HSE06 on r2SCAN+rVV10 geometries gives Al-doped m-Hf0.5Zr0.5O2 (P21/c), 12.5 cat% Al, with 3.12% compensating O vacancies (epitaxial constraint: polar phase (001), biaxial strain -2%, orientation of lowest energy for this phase, 1 SQS, Hf14Zr14Al4O62) (remark: not checked against measurements) a computed band gap (counting any defect levels) of 5.39 eV.
harmonic transition-state theory on optB88-vdW//rev-vdW-DF2 predicts that the reaction RhCl(CO)2* + H* → Rh(CO)2* + HCl* on Al/Rh-terminated RhAl(110) precovered with 11.9 H per nm² (simulation cell of 1.01 nm² in the surface plane) (remark: the same calculation in rev-vdW-DF2 missed its lab check on clean surfaces' barriers; may be too fast, as any rise to the separated fragments isn't counted) has a 200 °C forward rate constant per site at unit coverages, log10(k/s⁻¹) of 0.6, a 300 °C forward rate constant per site at unit coverages, log10(k/s⁻¹) of 2.9 and a 400 °C forward rate constant per site at unit coverages, log10(k/s⁻¹) of 4.6.
HSE06 predicts that a Li substitutional on Al next to a Li substitutional on Al in AlN (charge -1, spin 1/2, about C1 symmetry, nucleus: N with 1 N at 1.40 Å, 2 Al at 1.93 to 1.94 Å and 1 Li at 2.03 Å, 1.4 Å from the atom with the most spin) (remark: the ground state is unsure; the sign means little, as η is near 1) has a ¹⁴N quadrupole coupling constant e²qQ/h of -4.17 MHz and an electric field gradient asymmetry parameter of 0.90.
HSE06 ΔSCF predicts that an O atom (bonded to 3 Hf at 1.99 to 2.14 Å; 2.2 Å from the defect's centre; 5.0 Å into the amorphous HfO2 from the other interface) at interstitial H (charge -1; 5.2 Å into the amorphous HfO2 from the interface) in a stack of amorphous HfO2 film on amorphous SiO2 (remark: atoms' shifts narrowly missed their lab check; one small model of the interface; includes a wider rearrangement of the stack) has an O 1s CLS vs. the same atom with the defect absent of -0.18 eV.